Calculated properties

amorphous Si3N4 with 4.3 NH2 and 4.3 NH per nm², reaction [C2F3O2]* + HfCp(NMe2)3 → NMe2* + [C2F3O2]Hf(C5H5)(NMe2)2 (HfCp(NMe2)3 = (cyclopentadienyl)tris(dimethylamido)hafnium) at a full inhibitor layer of CF3COOH (bound by CF3COOH + NH2* → C2O2F3* + NH3; 3.4 per nm²), 1.16 nm² cell, gas at 10 Pa; transition-state theory on optB88-vdW//r2SCAN+rVV10 (remark: not checked against measurements; a higher saddle may lie on the way; its edge-sharing tetrahedra may be unusually reactive; one patch of a glass that a learned potential made; the slab has a lower form; with estimated vibrations); base-10 logarithm of the unimolecular rate constant from the adsorbed state in s⁻¹ at 250 °C -17.5